DFT results

- InGaAlN3 in P3m1, no. 156, (11-20) slab, 9.9 Å thick: HSE06@PBE ionization energy 6.2 eV
- antiperovskite Sc3SnC, neutral Sc_i center, 35-atom cell, chemical potentials of the pure elements: LAK (remark: doubtful: it includes the strain energy of another functional's geometry) defect formation energy 6.2 eV